formula  symmetry  case  theory  remark  result  measured
cubic BAs  F-43m  Nb on B's site  G₀W₀@r2SCAN + r2SCAN relaxation energies  less sure for a partly filled d or f shell; not converged with the cell's size; not checked against measurements  transition level above valence band (+1/0) 0.96 eV; transition level above valence band (0/-1) 1.26 eV  -
carbon  Fd-3m  substitutional Cr dopant, total spin moment of 2 μB in the 0 charge state and 1 μB in the -1 charge state  DFT-r2SCAN  this method missed its lab check  transition level above valence band (0/-1) 3.64 eV; transition level below conduction band (0/-1) 0.72 eV  -
InAl3P4  P-43m  Bi on Al's site, an ordered alloy  G₀W₀@r2SCAN + r2SCAN relaxation energies  spin-orbit coupling matters here, and is left out; the host's gap may be too narrow; not converged with the cell's size; not checked against measurements  transition level above valence band (+2/+1) 0.66 eV; transition level above valence band (+1/0) 1.22 eV  -
wurtzite AlN  P63mc  Zn on Al's site next to a vacancy of Al, net spin 2 μB at charge -2 and 1 μB at charge -3, in a metastable form at charge -3  DFT-r2SCAN  the pair isn't bound at some charges; this method missed its lab check  transition level above valence band (-2/-3) 2.46 eV; transition level below conduction band (-2/-3) 2.44 eV  -
bixbyite diindium trioxide  Ia-3  N incorporated on the O sublattice, total spin moment of 1 μB in the +2 charge state and 0 μB in the +1 charge state  DFT-r2SCAN  one charge is never the lowest (negative U); this method missed its lab check  transition level above valence band (+2/+1) 0.76 eV; transition level below conduction band (+2/+1) 0.90 eV  -
cubic scandium sesquioxide  Ia-3  Sc-site vacancy, Sc site type: 6 × O at mean 2.12 Å, spin polarization 0 μB at q = -1 and 1 μB at q = -2, metastable minimum used for q = -2  HISS  one charge is never the lowest (negative U); this method missed its lab check  transition level above valence band (-1/-2) 2.52 eV; transition level below conduction band (-1/-2) 4.14 eV  -
CH3 on Se's site in free-standing monolayer 2H-MoSe2  -  -  DFT-HSE06  the same atoms are lower as another defect; such values missed their lab check  transition level above valence band (+1/0) 1.00 eV; transition level below conduction band (+1/0) 0.98 eV; transition level relative to the vacuum level (+1/0) -4.73 eV; transition level above valence band (0/-1) 1.80 eV; transition level below conduction band (0/-1) 0.18 eV; transition level relative to the vacuum level (0/-1) -3.92 eV  -
elemental silicon  -  substitutional Nb dopant  DD-RSH-CAM  less sure for a partly filled d or f shell  transition level above valence band (+1/0) 0.36 eV  Si (Fd-3m): defect level below the conduction band 0.62 eV (for Nb, donor, Nb implanted, junction space-charge techniques)
BiSbTe3  P2/m  C incorporated on the Te sublattice, ordered alloy, 1a site coordinated by 4 Sb and 2 Bi at an average distance of 3.21 Å  r2SCAN+rVV10 with HSE06 band edges + a hydrogenic model with r2SCAN's band mass  an unsure finite-size correction; spin-orbit coupling matters here, and is left out; this method missed its lab check  transition level above valence band (0/-1) 0.00 eV; transition level below conduction band (0/-1) 0.60 eV; transition level above valence band (-1/-2) 0.00 eV; transition level below conduction band (-1/-2) 0.60 eV  -
isolated Mg atom dissolved interstitially in a-C:H (H atomic fraction 36%)  -  ground-state site in each structural model, averaged over models  r2SCAN+rVV10 on r2SCAN geometries  not checked against measurements; the glass is a bond-switching model; charge or spin leaves the guest in some cells; inside a band  transition level above valence band (+2/+1) -0.44 eV  -
α-quartz silicon(IV) oxide  -  Al–Zr complex (Al_Si–Zr_Si), spin magnetic moments of 2 and 1 μB in charge states +1 and 0, respectively, metastable in charge state +1  DD-r2SCAN  the same atoms are lower as another defect  transition level above valence band (+1/0) 1.75 eV; transition level below conduction band (+1/0) 8.83 eV  -
interstitial Zn in amorphous GeO2  -  ground-state site in each structural model, averaged over models  DD-PBE0 on r2SCAN geometries  not checked against measurements; a learned potential made the glass  transition level above valence band (+2/0) 4.63 eV  -
tetragonal rutile tin(IV) oxide  -  Os incorporated on the Sn sublattice, spin magnetic moments of 2 and 3 μB in charge states +2 and +1, respectively, metastable in charge state +2  DFT-HSE06  -  transition level above valence band (+2/+1) 0.79 eV; transition level below conduction band (+2/+1) 2.07 eV  -
gallium monoarsenide  -  S–vacancy complex (S_As–V_Ga), total spin moment of 2 μB in the 0 charge state and 1 μB in the -1 charge state  HISS  the spin is unsure; this method missed its lab check  transition level above valence band (0/-1) 0.38 eV; transition level below conduction band (0/-1) 1.33 eV  -
tetraboron carbide  Cm  Bi incorporated on the C sublattice, 2a site, CN = 6 (B), d_avg = 1.74 Å  G₀W₀@r2SCAN + r2SCAN relaxation energies  spin-orbit coupling matters here, and is left out; the host's gap may be too narrow; not converged with the cell's size; not checked against measurements  transition level above valence band (+1/-1) 2.93 eV  -
Al7BN8  Cm  Ag incorporated on the Al sublattice, ordered-alloy cell, site 4b, N coordination number 4, mean interatomic distance to these N atoms 1.90 Å  r2SCAN with HSE06 band edges + a polaron self-interaction correction  less sure for a partly filled d or f shell; may be too deep; the host's gap may be too narrow  transition level above valence band (-1/-2) 2.60 eV; transition level below conduction band (-1/-2) 2.49 eV  -